BEEF-vdW on rescaled rev-vdW-DF2 geometries run on Cl in place of one Mo atom 2.3 Å below the stepped Mo(321) surface (remark: the same calculation in rev-vdW-DF2 missed its lab check on pure metals) finished: substitutional formation energy E_f (μ_Cl from gaseous HCl minus 1/2 H2, μ_Mo from bulk solid Mo) = 4.11 eV, segregation energy ΔE_seg referenced to a like site 4.0 Å beneath the surface (negative values favour this site) = 0.07 eV
rev-vdW-DF2 run on Ni/Si-terminated NiSi(111) slab with H substituted for one of its top-layer Si atoms, axes b < a < c, H sits at the side of the vacancy, whose formation is included (remark: this method missed its lab check on pure metals) finished: substitution energy (H taken from gaseous ½ H2, Si returned to solid Si) = 0.72 eV, segregation energy ΔE_seg referenced to a like site 4.9 Å beneath the surface (negative values favour this site) = -0.94 eV
rev-vdW-DF2 run on Hf substituting for one W atom at a depth of 3.1 Å in W(100) (remark: this method missed its lab check on pure metals) finished: E_sub (Hf replacing W, solid Hf and W as references) = -0.22 eV, segregation energy ΔE_seg referenced to a like site 4.6 Å beneath the surface (negative values favour this site) = -0.38 eV
RPBE on rescaled rev-vdW-DF2 geometries run on one Ir atom filling a single Al vacancy 2.1 Å beneath the Al/Ni-terminated (110) facet of NiAl (remark: the same calculation in rev-vdW-DF2 missed its lab check on pure metals) finished: E_sub (Ir replacing Al, solid Ir and Al as references) = 1.23 eV, segregation energy ΔE_seg referenced to a like site 4.2 Å beneath the surface (negative values favour this site) = -0.07 eV
r2SCAN+rVV10 on rescaled rev-vdW-DF2 geometries run on I_Sc defect 4.9 Å beneath the Al/Sc-terminated (111) surface of Al3Sc (remark: the same calculation in rev-vdW-DF2 missed its lab check on pure metals) finished: substitutional formation energy E_f (μ_I from gaseous HI minus 1/2 H2, μ_Sc from bulk solid Sc) = 5.86 eV
BEEF-vdW on rescaled rev-vdW-DF2 geometries run on Cl in place of one Ti atom 4.0 Å below the Al-terminated Al3Ti(110) surface, Cl relaxes off the site (remark: the same calculation in rev-vdW-DF2 missed its lab check on pure metals) finished: substitutional formation energy E_f (μ_Cl from gaseous HCl minus 1/2 H2, μ_Ti from bulk solid Ti) = 3.32 eV
BEEF-vdW on rescaled rev-vdW-DF2 geometries run on As_Rh defect 2.3 Å beneath the Al/Rh-terminated (110) surface of RhAl (remark: the same calculation in rev-vdW-DF2 missed its lab check on pure metals; metastable, as a structure with a displaced host atom lies lower) finished: E_subst for As replacing Rh, with μ(As) = E(AsH3, gas) − (3/2)E(H2, gas) and μ(Rh) = E(solid Rh) per atom = 2.45 eV, segregation energy ΔE_seg referenced to a like site 4.3 Å beneath the surface (negative values favour this site) = -0.72 eV
r2SCAN+rVV10 on rescaled rev-vdW-DF2 geometries run on Cl in place of one Ni atom 2.0 Å below the ferromagnetic Ni(111) surface (remark: the same calculation in rev-vdW-DF2 missed its lab check on pure metals) finished: ΔE_sub for μ(Cl) = E(HCl gas) − ½ E(H2 gas) and μ(Ni) = E(FM solid Ni) = 3.16 eV, segregation energy ΔE_seg referenced to a like site 4.0 Å beneath the surface (negative values favour this site) = -0.05 eV